Calculated properties

crystal & system & theory & remark & vertical absorption energy for exciting a valence band electron to the defect at charge +2 [eV] \\
\hline
baddeleyite-type hafnium dioxide & $\mathrm{Ca_{Hf}}$–$\mathrm{V_{O}}$ pair, at the O site with 3 Hf neighbors (average distance 2.08 Å), spin moment 0 μB in the +2 charge state and 1 μB in the +1 charge state, with the +1 charge state in a metastable structure & r2SCAN & one charge is never the lowest (negative U); the host also self-traps holes; such energies were too low in their lab check & 3.99 \\